Calculated properties

We ran HSE06 hybrid DFT on tetragonal KScZrO4 (space group P-421m, No. 113) and found that its calculated energy band gap is 4.90 eV.

When tetragonal RbAg2Se2 (space group P4/mmm, No. 123) is calculated with DFT (PBEsol), the bulk modulus is 31 GPa.

When PbGe7O16 (space group C2) is calculated with a learned potential, harmonic, on a structure that the potential relaxed and DFT didn't, the minimum optical mode frequency at Γ from a machine-learning force field (MLFF, imaginary modes negative) is 56 cm⁻¹, the MLIP highest zone-center phonon frequency without the non-analytical correction is 982 cm⁻¹, the MLIP-predicted frequency of the softest cell-doubling mode (negative for an unstable mode) is 28 cm⁻¹, the most negative phonon frequency (MLIP, 0 if no imaginary modes) is 0 cm⁻¹, the phonon ω_max (MLIP) is 991 cm⁻¹ and the first moment of the normalised phonon DOS from a machine-learned potential is 423 cm⁻¹.

We ran r2SCAN+rVV10 on GeSbTe2I (space group R-3m) and found that its interlayer sliding barrier is 1.33 meV/Å^2 and its sliding barrier ΔE_slide (larger value if there are two inequivalent gaps) is 2.23 meV/Å^2.

When rhombohedral Mg7Ge9O24 (space group R3, No. 146) is calculated with r2SCAN meta-GGA, the mass density is 5.04 g/cm^3, the formation energy with respect to competing phases is 68 meV/atom and the cohesive energy Ec is 5.07 eV per atom.

We ran an optimally tuned hybrid with spin-orbit coupling on tetragonal MgHgCdZnTe4 (space group I-4, No. 82) and found that its calculated energy band gap is 2.00 eV.

We ran r2SCAN meta-GGA on a neutral Zn vacancy in Pd9Zn3B (space group P21/c) and found that its total magnetic moment change ΔM upon vacancy formation is 0.00 μB.

We ran r2SCAN meta-GGA on a hexagonal Nb3Mo2Si3C(21-30) slab (space group P63/mcm, No. 193) and found that its vacuum work function is 4.58 eV.

We ran r2SCAN meta-GGA on a hexagonal YTaN2(10-12) slab (space group P63/mmc, No. 194) and found that its surface energy is 1.87 J/m².

We ran r2SCAN meta-GGA on orthorhombic perovskite CaHfO3 and found that its EST (hole) is 0.66 eV and its ε_STH − ε_VBM is 1.89 eV.

When rhombohedral Ge2Ir4O3 (space group R-3m, No. 166) is calculated with r2SCAN meta-GGA, the magnetic moment is 0.00 Bohr magnetons per atom.

We ran r2SCAN meta-GGA on cubic Zr3V3N (space group Fd-3m, No. 227) and found that its average volume per atom is 16.1 Å^3/atom.

We ran r2SCAN meta-GGA on a monoclinic Y2ThNi2(20-3) slab (space group C2/m, No. 12) (non-spin-polarized) and found that its vacuum work function is 2.82 eV.

When hexagonal DyGaO3 (space group P63cm, No. 185) is calculated with HSE06 hybrid DFT (remark: 4f levels left out), the calculated energy band gap is 4.69 eV.

We ran r2SCAN meta-GGA on monoclinic Ni8Zn6SnGe (space group C2/m, No. 12) and found that its magnetic moment is 0.00 Bohr magnetons per atom.

We ran vdW-DF3-opt2 on trigonal KCu2Sb (space group P-3m1, No. 164) and found that its magnetic moment is 0.00 Bohr magnetons per atom.

We ran r2SCAN meta-GGA on rhombohedral Li3Hf7Ir7Cu3Ga3Sb4 (space group R3, No. 146) and found that its magnetic moment is 0.00 Bohr magnetons per atom.

We ran r2SCAN meta-GGA on monoclinic Cd2Zn3I8 (space group P21/m, No. 11) and found that its optical dielectric constant calculated with r2SCAN is 4.61.

We ran r2SCAN meta-GGA on rhombohedral Ac2AsSe (space group R-3m, No. 166) and found that its E_surf for the lowest-energy termination of the most easily formed face is 0.60 J/m² and its work function of the most stable termination of the lowest-energy surface is 2.21 eV.

We ran r2SCAN+rVV10 on tetragonal Na18Mg18RhSnBi16 (space group P4mm, No. 99) and found that its modulus of rigidity (G) is 15 GPa and its E-modulus is 37 GPa.

When tetragonal BaLa3W8Si8C4 (space group P4/mmm, No. 123) is calculated with r2SCAN meta-GGA, the average volume per atom is 16.6 Å^3/atom.

We ran r2SCAN+U on Mg2Mn3O8 (space group R-3m) (remark: the magnetic order is undecided) and found that its maximum on-site magnetic moment is 2.59 μB, its saturation magnetization is 0.76 T and its E(lowest non-FM order) − E(FM) is 0.0 meV per magnetic atom.

When L21 Pd2MnAl is calculated with r2SCAN meta-GGA (remark: the magnetic order is undecided), the maximum on-site magnetic moment is 4.08 μB, the saturation magnetization is 0.88 T, the abs((N_↑ − N_↓)/(N_↑ + N_↓)) at EF is 19 % and the E(lowest non-FM order) − E(FM) is 0.0 meV per magnetic atom. As measured, Pd2MnAl (cubic, Pm-3m) has an ordered moment of 4.4 μB (for Mn, 4.2 K).

When cubic Mg4Pd5Sb4 (space group P-43m, No. 215) is calculated with r2SCAN+rVV10, the average volume per atom is 19.5 Å^3/atom.